First-principles data

At the HSE06 level, orthorhombic scandium gallium nitride ScGa2N3 (Amm2, No. 38) shows a calculated VBM–CBM gap of 1.98 eV. According to rSCAN, tetragonal cesium silver gold chloride Cs2AgAuCl6 (I4/mmm, No. 139) has a calculated VBM–CBM gap of 0.60 eV.